{"formula": "RbCaAs", "sg": "P4/nmm", "xc": "DFT-r2SCAN", "electronic permittivity by r2SCAN": 5.21}